harmonic transition-state theory on r2SCAN+rVV10//rev-vdW-DF2 predicts that C–O bond scission in CO* to give C* + O* on Mo(110) at a precoverage of 10.7 O nm⁻² (slab cell with a surface area of 1.12 nm²) (remark: the same calculation in rev-vdW-DF2 missed its lab check on clean surfaces' barriers; the layer has a lower arrangement that the search missed; the layer rearranges into a higher form than its reference, and a lower one may exist; any barrier to entering the layer is left out) has a log10 of the probability of reaction per impinging gas molecule at 300 °C, provided the layer does not block it of 0.0.